{"formula": "InGaZnO4 (amorphous, quench rate = 270 K/ps)", "case": "Ga atom (bonded to 4 O at 1.83 to 1.92 Å), pristine, quenched model 1", "xc": "r2SCAN with semicore states", "remark": "such values missed their lab check; a learned potential made the glass", "quadrupole coupling C_Q of ⁷¹Ga [MHz]": 11.9}